First-principles data

Task: estimate the ωB97M-V//r²SCAN+rVV10 result for the reaction [C2F3O2]* + Mo(CO)6 → [C2F3O2]Mo(CO)5* + CO at a full inhibitor layer of CF3COOH (bound by CF3COOH + OH* → C2O2F3* + H2O; 3.4 per nm²) on a-SiO2 with an OH site density of 4.1 sites/nm² (in-plane cell area 1.45 nm²) (remark: not checked against measurements; an unconfirmed saddle; one patch of a glass that a learned potential made; the slab has a lower form).
Answer: E_TS relative to the separated reactants 0.75 eV and activation barrier from the adsorbed state 1.38 eV